Computed values

crystal	system	theory	remark	result
bcc Mo(110) / P-3m1 Pt2Al3(11-20) junction	written bottom/top, 11:2 surface unit cells matched, mismatch strain up to 0.6%, each crystal twisted by 9° from the previous one (close-packed rows)	r2SCAN	an idealized interface	Bader charge per area on the lower Mo (positive = electron loss) -0.2 e/nm²; net charge per unit area of the upper Pt2Al3 from Bader analysis 0.2 e/nm²
bcc Mo(110) / Ca-terminated CrB-type CaSi(010) junction	written bottom/top, 15:6 surface unit cells matched, mismatch strain up to 0.5%, each crystal twisted by 19° from the previous one (close-packed rows)	r2SCAN	an idealized interface; a lower structure may exist	Bader charge per area on the lower Mo (positive = electron loss) -0.9 e/nm²; net charge per unit area of the upper CaSi from Bader analysis 0.9 e/nm²
bcc Mo(110) / 4 atomic planes of Mo2N (fcc metal with ordered N in half of its octahedral holes)(001) / bcc Mo(110) junction	bottom-to-top order, 8:3:8 commensurate interface supercell (surface cells per layer), max. strain 3.2%, layer-to-layer twist of close-packed rows 8°, then 8°	r2SCAN	an idealized interface; a layer is distorted or partly rebuilt; a lower structure may exist	Bader charge per area on the lower Mo (positive = electron loss) 1.3 e/nm²; Q_Bader/A of the Mo2N -2.9 e/nm²; net Bader charge per unit area of the upper Mo 1.5 e/nm²
bcc Mo(110) / Y-terminated C15 Al2Y(111) junction	written bottom/top, 23:6 surface unit cells matched, mismatch strain up to 1.5%, each crystal twisted by 9° from the previous one (close-packed rows)	r2SCAN	an idealized interface	Bader charge per area on the lower Mo (positive = electron loss) -4.2 e/nm²; net charge per unit area of the upper Al2Y from Bader analysis 4.2 e/nm²
the bcc Mo(110) / B32 LiAl(110) junction	listed from the bottom up, matched at 4:1 surface cells, strained by up to 0.3%, close-packed rows parallel	r2SCAN	an idealized interface	Bader charge per area on the lower Mo (positive = electron loss) -4.4 e/nm²; net charge per unit area of the upper LiAl from Bader analysis 4.4 e/nm²
bcc Mo(110)/melt-quenched W2N/bcc Mo(110) junction with a W2N thickness of about 10 Å	3 small samples computed, value for the lowest in energy, bottom layer written first and top layer last, close-packed atomic rows parallel	r2SCAN	a learned potential made the glass; the film has reacted with the leads	Bader charge per area on the lower Mo (positive = electron loss) 5.0 e/nm²; Q_Bader/A of the W2N -8.7 e/nm²; net Bader charge per unit area of the upper Mo 3.7 e/nm²
junction formed by CsCl-type RhAl(110) on bcc Mo(110)	layers bottom-up, 4:2 surface cells, max. strain 2.9%, close-packed directions parallel	r2SCAN	an idealized interface	Bader charge per area on the lower Mo (positive = electron loss) 0.1 e/nm²; net charge per unit area of the upper RhAl from Bader analysis -0.1 e/nm²
the bcc Mo(110) / about 5 Å of melt-quenched TaN / bcc Mo(110) junction	the lowest in energy of 3 small samples, listed from the bottom up, close-packed rows parallel	r2SCAN	a learned potential made the glass; the film has reacted with the leads	Bader charge per area on the lower Mo (positive = electron loss) 3.3 e/nm²; Q_Bader/A of the TaN -5.4 e/nm²; net Bader charge per unit area of the upper Mo 2.1 e/nm²
bcc Mo(110) / about 7 Å of melt-quenched MoO2 / hcp Ru(0001) junction	the lowest in energy of 3 small samples, listed from the bottom up, matched at 14:15 surface cells, strained by up to 1.4%, each crystal's close-packed rows turned from the last one's by 11°	r2SCAN	a learned potential made the glass; the film has reacted with the leads	Bader charge per area on the lower Mo (positive = electron loss) 9.2 e/nm²; Q_Bader/A of the MoO2 -8.0 e/nm²; net Bader charge per unit area of the upper Ru -1.2 e/nm²
bcc-Mo(110)/B1-TiC(001)/bcc-Mo(110) trilayer with 4 atomic layers of TiC	bottom-to-top order, 7:5:7 commensurate interface supercell (surface cells per layer), max. strain 2%, layer-to-layer twist of close-packed rows 9°, then 9°	r2SCAN	an idealized interface	Bader charge per area on the lower Mo (positive = electron loss) 2.1 e/nm²; Q_Bader/A of the TiC -4.2 e/nm²; net Bader charge per unit area of the upper Mo 2.1 e/nm²
bcc Mo(110) / Si-terminated fluorite CoSi2(111) junction	written bottom/top, 15:8 surface unit cells matched, mismatch strain up to 2.4%, each crystal twisted by 5° from the previous one (close-packed rows)	r2SCAN	an idealized interface; a layer is distorted or partly rebuilt	Bader charge per area on the lower Mo (positive = electron loss) 2.6 e/nm²; net charge per unit area of the upper CoSi2 from Bader analysis -2.6 e/nm²
bcc Mo(110)/melt-quenched TiN/bcc Mo(110) junction with a TiN thickness of about 5 Å	3 small samples computed, value for the lowest in energy, bottom layer written first and top layer last, close-packed atomic rows parallel	r2SCAN	a learned potential made the glass; the film has reacted with the leads	Bader charge per area on the lower Mo (positive = electron loss) 2.1 e/nm²; Q_Bader/A of the TiN -4.9 e/nm²; net Bader charge per unit area of the upper Mo 2.8 e/nm²
bcc Mo(110) / 3 atomic planes of Ta-terminated rock-salt TaN(111) / fcc Cu(111) junction	bottom-to-top order, 10:9:12 commensurate interface supercell (surface cells per layer), max. strain 3.8%, layer-to-layer twist of close-packed rows 0°, then 29°	r2SCAN	an idealized interface	Bader charge per area on the lower Mo (positive = electron loss) -1.9 e/nm²; Q_Bader/A of the TaN 6.0 e/nm²; net Bader charge per unit area of the upper Cu -4.1 e/nm²
bcc Mo(110)/melt-quenched Ta3SiN2/bcc Mo(110) junction with a Ta3SiN2 thickness of about 10 Å	3 small samples computed, value for the lowest in energy, bottom layer written first and top layer last, close-packed atomic rows parallel	r2SCAN	a learned potential made the glass	Bader charge per area on the lower Mo (positive = electron loss) 0.7 e/nm²; Q_Bader/A of the Ta3SiN2 -2.7 e/nm²; net Bader charge per unit area of the upper Mo 1.9 e/nm²
bcc Mo/C49 ZrSi2 interface with Mo(110) ∥ ZrSi2(001) as the contact planes	written bottom/top, 12:3 surface unit cells matched, mismatch strain up to 1.9%, each crystal twisted by 17° from the previous one (close-packed rows)	r2SCAN	an idealized interface	Bader charge per area on the lower Mo (positive = electron loss) 0.6 e/nm²; net charge per unit area of the upper ZrSi2 from Bader analysis -0.6 e/nm²
structure consisting of two bcc Mo(110) leads separated by 4 monolayers of bcc Nb(110)	from bottom to top, strain no more than 3.1%, close-packed rows aligned	r2SCAN	an idealized interface	Bader charge per area on the lower Mo (positive = electron loss) -2.5 e/nm²; Bader net charge per nm² of interface, Nb 5.0 e/nm²; net Bader charge per unit area of the upper Mo -2.5 e/nm²
bcc Mo(110)/melt-quenched W2C/bcc Mo(110) junction with a W2C thickness of about 10 Å	3 small samples computed, value for the lowest in energy, bottom layer written first and top layer last, close-packed atomic rows parallel	r2SCAN	a learned potential made the glass; the film has reacted with the leads	Bader charge per area on the lower Mo (positive = electron loss) 3.7 e/nm²; Q_Bader/A of the W2C -6.9 e/nm²; net Bader charge per unit area of the upper Mo 3.2 e/nm²
bcc Mo/C40 TaSi2 interface with Mo(110) ∥ TaSi2(0001) as the contact planes	written bottom/top, 11:4 surface unit cells matched, mismatch strain up to 2.2%, each crystal twisted by 11° from the previous one (close-packed rows)	r2SCAN	an idealized interface	Bader charge per area on the lower Mo (positive = electron loss) 0.8 e/nm²; net charge per unit area of the upper TaSi2 from Bader analysis -0.8 e/nm²
bcc Mo(110) / MnP-type PdSi(010) junction	written bottom/top, 15:3 surface unit cells matched, mismatch strain up to 2.6%, each crystal twisted by 2° from the previous one (close-packed rows)	r2SCAN	an idealized interface	Bader charge per area on the lower Mo (positive = electron loss) 2.6 e/nm²; net charge per unit area of the upper PdSi from Bader analysis -2.6 e/nm²
the bcc Mo(110) / Mo-terminated A15 Mo3Al(001) junction	listed from the bottom up, matched at 14:4 surface cells, strained by up to 2.3%, close-packed rows parallel	r2SCAN	an idealized interface; a lower structure may exist	Bader charge per area on the lower Mo (positive = electron loss) -1.5 e/nm²; net charge per unit area of the upper Mo3Al from Bader analysis 1.5 e/nm²